Simulation summary

## CuZn₃Sn₂ (space group Pmm2, #25), (100) biaxial strain, ε = +1.5%
PBE results
density of states within about 0.2 eV of the Fermi level: 0.306 states/eV per atom

## NbN (space group Fm-3m)
PBE results
density of states within about 0.2 eV of the Fermi level: 0.498 states/eV per atom
mean Fermi velocity: 8.178 10⁵ m/s

## NiAs-type PtSn
r2SCAN results
density of states within about 0.2 eV of the Fermi level: 0.351 states/eV per atom
mean Fermi velocity: 10.47 10⁵ m/s

## AlGa (space group P4/mmm)
PBE results
density of states within about 0.2 eV of the Fermi level: 0.390 states/eV per atom
mean Fermi velocity: 14.65 10⁵ m/s